1. diffusion of C along the fcc Cu Σ5 (210)[001] symmetric tilt GB: r2SCAN meta-GGA (remark: this method missed its lab check) Q ∥ [001] (incl. any defect formation) 0.60 eV, Q ∥ [1-20] (incl. any defect formation) 0.92 eV, change in diffusion activation energy from bulk to boundary (direction of lowest activation energy) -0.56 eV, activation energy in the easiest direction minus the bulk value, plus the segregation energy -1.38 eV
2. Mo diffusion along the Σ11 (113)[1-10] symmetric tilt grain boundary in fcc Rh: RPBE (remark: the same calculation in r2SCAN missed its lab check) Q ∥ [1-10] (incl. any defect formation) 2.34 eV, Q ∥ [33-2] (incl. any defect formation) 3.22 eV, change in diffusion activation energy from bulk to boundary (direction of lowest activation energy) -1.34 eV, activation energy in the easiest direction minus the bulk value, plus the segregation energy -1.35 eV